We ran DD-RSH-CAM on a Ta_i center in wurtzite BeO (space group P63mc) (remark: a lower state may be missing; spin-orbit coupling matters here, and is left out; less sure for a partly filled d or f shell; an unsure finite-size correction; the host's gap may be too wide; the guest may have taken a host atom's site; this method missed its lab check) and found that its (+5/+4) defect level above the top of the valence band is 3.70 eV and its (+5/+4) defect level below the bottom of the conduction band is 7.96 eV.

We ran r2SCAN with HSE06 band edges on a B_O center in alpha-Al2O3 (space group R-3c) (remark: an unsure finite-size correction; a charge may not be stable; the host's gap may be too narrow) and found that its (+5/+4) defect level above the top of the valence band is 2.22 eV, its (+5/+4) defect level below the bottom of the conduction band is 5.89 eV, its (+4/+3) defect level above the top of the valence band is 2.40 eV and its (+4/+3) defect level below the bottom of the conduction band is 5.71 eV.

When an Er_Zr center in m-ZrO2 is calculated with DD-RSH-CAM (remark: this method missed its lab check; 4f levels left out), the (+2/+1) defect level above the top of the valence band is 1.18 eV, the (+2/+1) defect level below the bottom of the conduction band is 5.15 eV, the (+1/−1) defect level above the top of the valence band is 1.59 eV and the (+1/−1) defect level below the bottom of the conduction band is 4.74 eV.

We ran HISS on a nearest-neighbor C_N–V_N pair in beta-Si3N4 (on the N site with 3 Si neighbours at a mean 1.73 Å and the N site with 3 Si neighbours at a mean 1.74 Å, net spin 0 μB at charge +2 and 1 μB at charge +1, in a metastable form at charge +1) (remark: one charge is never the lowest (negative U); this method missed its lab check) and found that its (+2/+1) defect level above the top of the valence band is 2.05 eV and its (+2/+1) defect level below the bottom of the conduction band is 4.57 eV.

We ran r²SCAN on a nearest-neighbor Mg_Sc–H_i pair in cubic Sc2O3 (space group Ia-3) (in its lowest form at each charge) (remark: the pair may not be bound; its two charges lie on unlike sites or axes; not checked against measurements) and found that its (0/−2) defect level above the top of the valence band is 3.32 eV, its rate of change with pressure of ET − EV for the (0/-2) level is 10 meV/GPa and its d[EC − ε(0/-2)]/dP is -1 meV/GPa.

We ran DD-RSH-CAM on a Zn_Nb center in ζ-Nb2O5 and found that its (+3/+2) defect level above the top of the valence band is 0.92 eV, its (+3/+2) defect level below the bottom of the conduction band is 3.90 eV, its (0/−3) defect level above the top of the valence band is 2.28 eV and its (0/−3) defect level below the bottom of the conduction band is 2.54 eV.

When an Ag_i center in cubic CaF2 is calculated with G₀W₀@r2SCAN + r2SCAN relaxation energies (remark: a lower state may be missing; less sure for a partly filled d or f shell; an unsure finite-size correction; the carriers may be the host's own; a charge may not be stable; the host's gap may be too narrow; not converged with the cell's size; not checked against measurements), the (+2/+1) defect level above the top of the valence band is 2.15 eV.

We ran r2SCAN with HSE06 band edges on P on O's site in rutile SnO2 (space group P42/mnm) (remark: an unsure finite-size correction; the host's gap may be too narrow; this method missed its lab check) and found that its (+7/+5) defect level above the top of the valence band is 0.78 eV and its (+7/+5) defect level below the bottom of the conduction band is 2.07 eV.

When a V_Ge center in α-quartz GeO2 (space group P3121) (net spin 0 μB at charge -2 and 1 μB at charge -3, in a metastable form at charge -2) is calculated with HISS (remark: one charge is never the lowest (negative U); an unsure charge correction; this method missed its lab check), the (−2/−3) defect level above the top of the valence band is 5.58 eV and the (−2/−3) defect level below the bottom of the conduction band is 1.34 eV.

We ran r2SCAN+rVV10 with HSE06 band edges on Ga on Bi's site in BiSbTe3 (space group P2/m) (an ordered alloy) (remark: an unsure finite-size correction; spin-orbit coupling matters here, and is left out; a lower state may be missing; a charge may not be stable; this method missed its lab check) and found that its (0/−1) defect level above the top of the valence band is 0.37 eV and its (0/−1) defect level below the bottom of the conduction band is 0.23 eV.

We ran HSE06 on a Co_La center in A-type La2O3 (net spin 2 μB at charge -2 and 1 μB at charge -3) (remark: it has rearranged away from the named sites; the host itself traps this carrier about as well) and found that its (−2/−3) defect level above the top of the valence band is 4.93 eV and its (−2/−3) defect level below the bottom of the conduction band is 0.31 eV.

When a nearest-neighbor Ca_Ga–P_N pair in GaN (net spin 0 μB at charge +1 and 1 μB at charge 0, in a metastable form at charge +1) is calculated with r²SCAN (remark: it has rearranged away from the named sites; this method missed its lab check), the (+1/0) defect level above the top of the valence band is 0.08 eV and the (+1/0) defect level below the bottom of the conduction band is 2.28 eV.

When interstitial Pt in 1T-HfS2 (space group P-3m1) is calculated with r2SCAN+rVV10 with HSE06 band edges (remark: a lower state may be missing; spin-orbit coupling matters here, and is left out; less sure for a partly filled d or f shell), the (+2/0) defect level above the top of the valence band is 0.66 eV and the (+2/0) defect level below the bottom of the conduction band is 1.20 eV.

When a C_Al center in AlN (net spin 1 μB at charge -2 and 0 μB at charge -3, in a metastable form at charge -2) is calculated with HSE06 (remark: one charge is never the lowest (negative U)), the (−2/−3) defect level above the top of the valence band is 4.60 eV and the (−2/−3) defect level below the bottom of the conduction band is 1.00 eV.

We ran r2SCAN with HSE06 band edges on a Na_Bi center in Aurivillius-phase SrBi2Ta2O9 (space group Cmc21) (remark: the host's gap is unsure; the carriers probably lie mostly on the host's atoms) and found that its (+3/+1) defect level above the top of the valence band is 1.08 eV and its (+3/+1) defect level below the bottom of the conduction band is 2.68 eV.

When C on Ge's site next to C on Ge's site in diamond-cubic Ge (space group Fd-3m) (net spin 1 μB at charge -1 and 0 μB at charge -2) is calculated with HSE06 (remark: the spin is unsure; the pair isn't bound at some charges), the (−1/−2) defect level above the top of the valence band is 0.64 eV and the (−1/−2) defect level below the bottom of the conduction band is 0.15 eV.

We ran r²SCAN on a nearest-neighbor Si_Hf–V_O pair in monoclinic HfO2 (on the O site with 3 Hf neighbours at a mean 2.08 Å, net spin 1 μB at charge +1 and 0 μB at charge 0, in a metastable form at charge +1) (remark: one charge is never the lowest (negative U); this method missed its lab check) and found that its (+1/0) defect level above the top of the valence band is 2.65 eV and its (+1/0) defect level below the bottom of the conduction band is 1.93 eV.

We ran DD-r2SCAN on a Si_Y center in bixbyite Y2O3 (on the Y site with 6 O neighbours at a mean 2.28 Å, net spin 0 μB at charge -1 and 1 μB at charge -2, in a metastable form at charge -1) (remark: it has rearranged away from the named sites) and found that its (−1/−2) defect level above the top of the valence band is 5.50 eV and its (−1/−2) defect level below the bottom of the conduction band is 1.31 eV.

We ran DD-RSH-CAM on Sb on Se's site in Ge4SeS3 (space group P-1) (an ordered alloy) (remark: may be too deep; this method missed its lab check) and found that its (0/−1) defect level above the top of the valence band is 0.48 eV and its (0/−1) defect level below the bottom of the conduction band is 1.09 eV.

When a Sr_Mo center in 2H-MoSe2 is calculated with HSE06 (remark: not converged with the cell's size), the (0/−1) defect level above the top of the valence band is 0.09 eV, the (0/−1) defect level below the bottom of the conduction band is 1.33 eV, the (−1/−2) defect level above the top of the valence band is 0.99 eV and the (−1/−2) defect level below the bottom of the conduction band is 0.42 eV.

We ran G₀W₀@r2SCAN + r2SCAN+rVV10 relaxation energies on a Pd_i center in rhombohedral Bi2Se3 (space group R-3m) (remark: a lower state may be missing; spin-orbit coupling matters here, and is left out; less sure for a partly filled d or f shell; a charge may not be stable; not converged with the cell's size; not checked against measurements) and found that its (+1/0) defect level above the top of the valence band is 0.37 eV.

When a Pt_i center in Mg3CdTe4 (space group P-43m) (an ordered alloy) is calculated with r2SCAN+rVV10 with HSE06 band edges (remark: a lower state may be missing; spin-orbit coupling matters here, and is left out; less sure for a partly filled d or f shell; a charge may not be stable; the host's gap may be too narrow), the (+2/+1) defect level above the top of the valence band is 0.07 eV, the (+2/+1) defect level below the bottom of the conduction band is 2.69 eV, the (0/−1) defect level above the top of the valence band is 2.65 eV, the (0/−1) defect level below the bottom of the conduction band is 0.10 eV, the (−1/−2) defect level above the top of the valence band is 2.67 eV and the (−1/−2) defect level below the bottom of the conduction band is 0.09 eV.

We ran r²SCAN on a nearest-neighbor Al_Si–Cr_i pair in Si (net spin 4 μB at charge +1 and 5 μB at charge 0) (remark: this method missed its lab check) and found that its (+1/0) defect level above the top of the valence band is 0.13 eV and its (+1/0) defect level below the bottom of the conduction band is 0.64 eV.

When a Ta_Si center in zircon (ZrSiO4) is calculated with r2SCAN with HSE06 band edges (remark: spin-orbit coupling matters here, and is left out; less sure for a partly filled d or f shell; the host's gap may be too narrow; this method missed its lab check), the (+1/0) defect level above the top of the valence band is 5.17 eV and the (+1/0) defect level below the bottom of the conduction band is 1.28 eV.

We ran DD-RSH-CAM on a Pt_Li center in LiNbO3-type LiTaO3 (remark: spin-orbit coupling matters here, and is left out; less sure for a partly filled d or f shell; a charge may not be stable) and found that its (+3/+2) defect level above the top of the valence band is 3.90 eV, its (+3/+2) defect level below the bottom of the conduction band is 2.64 eV, its (+2/+1) defect level above the top of the valence band is 3.94 eV and its (+2/+1) defect level below the bottom of the conduction band is 2.60 eV.

We ran r2SCAN with HSE06 band edges + a hydrogenic model with r2SCAN's band mass on La on Zn's site in MgZnO2 (space group Pmc21) (an ordered alloy) (remark: less sure for a partly filled d or f shell; the host's gap may be too narrow; this method missed its lab check) and found that its (+1/0) defect level above the top of the valence band is 3.78 eV and its (+1/0) defect level below the bottom of the conduction band is 0.08 eV.

When a nearest-neighbor V_C–V_C pair in diamond (C) (net spin 1 μB at charge -1 and 0 μB at charge -2) is calculated with DD-r2SCAN (remark: the spin is unsure; may be a broken-symmetry spin state), the (−1/−2) defect level above the top of the valence band is 3.21 eV and the (−1/−2) defect level below the bottom of the conduction band is 2.37 eV.

We ran r2SCAN with HSE06 band edges on a Si_S center in sphalerite (ZnS) (remark: an unsure finite-size correction; may be too deep; the host's gap may be too narrow) and found that its (+4/+2) defect level above the top of the valence band is 0.55 eV and its (+4/+2) defect level below the bottom of the conduction band is 2.83 eV.

When a Ru_Si center in Si2CN4 (space group Aea2) is calculated with G₀W₀@r2SCAN + r2SCAN relaxation energies (remark: less sure for a partly filled d or f shell; the carriers may be the host's own; a charge may not be stable; the host's gap may be too narrow; not converged with the cell's size; not checked against measurements), the (−1/−2) defect level above the top of the valence band is 5.23 eV.

When Te-for-Mo substitution in a freestanding 2H-phase MoTe2 monolayer is calculated with rev-vdW-DF2 (remark: such values missed their lab check), the (0/−1) defect level above the top of the valence band is 0.75 eV and the (0/−1) defect level below the bottom of the conduction band is 0.36 eV.

We ran DD-r2SCAN on a nearest-neighbor Be_Si–Ti_Si pair in 4H-SiC (in its lowest form at each charge) (remark: the spin is unsure; not checked against measurements) and found that its (0/−1) defect level above the top of the valence band is 0.60 eV, its rate of change with pressure of ET − EV for the (0/-1) level is 4 meV/GPa and its d[EC − ε(0/-1)]/dP is -1 meV/GPa.

We ran rev-vdW-DF2 on Ta on W's site in free-standing monolayer WS2 (2H) under 4% biaxial tension (remark: such values missed their lab check) and found that its (0/−1) defect level above the top of the valence band is 0.46 eV, its (0/−1) defect level below the bottom of the conduction band is 0.54 eV and its vacuum-referenced (0/-1) charge transition level is -5.27 eV.